Computed values

Crystal & Space group & Functional & Remark & Mixing energy relative to ZrMn$_2$ and HfMn$_2$ in the P63/mmc structure [meV/atom] \\
\hline
ordered Hf$_{0.75}$Zr$_{0.25}$Mn$_2$ & P3m1, trigonal & DFT (PBEsol) & doubtful: the cells may be in different spin or electronic states, so their differences needn't come from the stated change & 0.854 \\
HfZr3Mn8 & P3m1 & DFT (r2SCAN) & doubtful: it includes the strain energy of another functional's geometry & -15.83 \\